Bi1 O4 Sc1 (Cmmm, orthorhombic) was studied in HSE06, where its theoretical smallest direct gap equals 1.681 eV. Within DD-r2SCANH, As1 B2 K1 O6 (R3̄, rhombohedral) is found to have a theoretical smallest direct gap of 8.202 eV. La2 O4 Se1 Te1 Y2 (Amm2, orthorhombic) (+1% biaxial strain in the (001) plane) was studied in GAM, where its theoretical smallest direct gap equals 1.826 eV. Within HSE06, Ge1 Si4 Sn1 (I4̄m2, tetragonal) (-1.5% biaxial strain in the (001) plane) is found to have a theoretical smallest direct gap of 0.911 eV.